Simulation summary

Task: estimate the DFT (LDA) result for rock-salt YP.
Answer: compression modulus 96 GPa

Task: estimate the PET-MAD-S 1.6 (machine-learned potential) result for ordered Zr$_{0.5}$Ti$_{0.5}$Si (Pmn2$_1$, orthorhombic).
Answer: compression modulus 132 GPa

Q: What does r2SCAN+D3(BJ) give for zinc-blende CdSe (F-43m)?
A: The compression modulus is 54 GPa.
When CdSe (P63mc) is measured, the bulk modulus is 53 GPa.

Q: What does rev-vdW-DF2 give for zinc-blende Si$_{0.5}$Ge$_{0.5}$?
A: The compression modulus is 73 GPa.

Task: estimate the MACE-MPA-0 (machine-learned potential) result for ordered Sn$_{0.5}$Ge$_{0.5}$O$_2$ (Cmmm, orthorhombic).
Answer: compression modulus 190 GPa

Task: estimate the SevenNet-l3i5 (machine-learned potential) result for In$_3$P$_2$As (I$\bar{4}$m2, tetragonal).
Answer: compression modulus 55 GPa

Q: What does MACE-MPA-0+D3(BJ) (machine-learned potential) give for HfZrSiGeO$_8$ (I$\bar{4}$, tetragonal)?
A: The compression modulus is 227 GPa.

Q: What does PET-OMat-S (machine-learned potential) give for MgCdZn$_2$SeS$_3$ (Cm, monoclinic)?
A: The compression modulus is 57 GPa.

Task: estimate the PET-OMat-S (machine-learned potential) result for Cd4MgHg3S4Se4 (P3m1).
Answer: compression modulus 48 GPa

Q: What does PET-OMat-S (machine-learned potential) give for Ag$_3$LiCd$_2$ (P$\bar{3}$m1, trigonal)?
A: The compression modulus is 63 GPa.

Task: estimate the rigid-ion Morse (force field) result for CoNiTi2O6 (R3) (remark: not the ground state).
Answer: compression modulus 165 GPa

Q: What does PET-MAD-S 1.6 (machine-learned potential) give for Cs$_2$CdHgF$_6$ (Fm$\bar{3}$m, cubic)?
A: The compression modulus is 59 GPa.